## SrCa2Zn4ON4 [R3m]
r2SCAN results
cell volume per atom: 13.0 Å³ per atom

## SrO2 [C2/c]
HSE06 results
computed minimum direct band gap: 5.50 eV

## HgZnSiO4 [I-4]
r2SCAN results
cell volume per atom: 14.1 Å³ per atom

## Ga9ON7 [P3m1]
r2SCAN results
total magnetic moment per atom: 0.00 μ_B/atom

## K5Re(CN)6(11-1) surface [C2/m]
r²SCAN+rVV10 results
surface energy per unit area: 0.43 J/m²

## Zn4Sn3O10 [Pmn21]
r2SCAN results
total magnetic moment per atom: 0.00 μ_B/atom

## L10 NiCu [P4/mmm]
r2SCAN results
modulus of elasticity in shear: 71 GPa
Young's modulus: 189 GPa
lab value: Cu0.5Ni0.5 (alloy, Fm-3m): Young's modulus = 200 GPa (film, homogeneous annealed foil, (111) texture, in-plane, microtensile test)

## In3S2 [C2/m]
r2SCAN results
formation energy from the elements: -0.47 eV per atom

## WMoO6 [P21/c]
r²SCAN+U results
remark: without LO-TO splitting
ω_max(Γ): 1052 1/cm

## K2MgSb [Cmcm]
r2SCAN results
cell volume per atom: 37.8 Å³ per atom

## HfSi [Cmcm]
r2SCAN results
total magnetic moment per atom: 0.00 μ_B/atom

## YTe [Cmcm]
r2SCAN results
calculated density: 6.19 g/cm³
ΔE vs. competing phases: 159 meV atom⁻¹
E_coh per atom: 4.59 eV per atom
N(EF): 0.32 per eV per atom

## RuSi2Se2 [P21/c]
r²SCAN+rVV10 results
formation energy from the elements: -0.28 eV per atom

## ZnSn3O6 [Ia-3]
r2SCAN results
formation energy from the elements: -1.44 eV per atom

## SnTa2O6 [Cm]
r2SCAN results
formation energy from the elements: -2.73 eV per atom

## NaBiTeSe [R3m], temperature: 900, bands: hse06, carriers: holes, doping: 19
AMSET without the carriers' screening of phonons (r²SCAN's bands fitted to HSE06's, with spin-orbit coupling) results
AMSET-calculated hole mobility μh at 900 K: 2 cm²/(V s)
hole drift mobility along the second-best axis at T = 900 K from AMSET: 3 cm²/(V s)
ratio of POP to total scattering rate for holes in the pristine crystal at T = 900 K: 94 %
polar optical phonon scattering rate of holes in the pure crystal at 900 K: 522.8 per ps
hole drift mobility μ computed using AMSET at a carrier density of 10¹⁹ cm⁻³ and 900 K: 2 cm²/(V s)
electrical conductivity σ computed with AMSET for 10¹⁹ cm⁻³ hole doping at 900 K: 4 S/cm